Computed values

polar orthorhombic (Pca21) HfO2 with Gd on 12.5% of the cation sites and compensating vacancies on 3.12% of the O sites, (111) film, +2% biaxial strain, Hf28Gd4O62 SQS cell, homogeneous polarization switching via the tetragonal phase | HSE06 on r2SCAN+rVV10 geometries (remark: not checked against measurements; the tetragonal structure is distorted; the reversed state isn't stable) | energy barrier to the tetragonal phase 16.6 meV per formula unit